First-principles data

[LDA] monoclinic Sb4Se3SI4 [Pm] (remark: doubtful: it includes the strain energy of another functional's geometry): mixing enthalpy with respect to Pnma SbSeI and Pnma SbSI = 1.996 meV/atom
[r2SCAN+rVV10] orthorhombic Sb2SeSI2 [Pmc2_1] (remark: doubtful: it includes the strain energy of another functional's geometry): mixing enthalpy with respect to Pnma SbSeI and Pnma SbSI = 4.085 meV/atom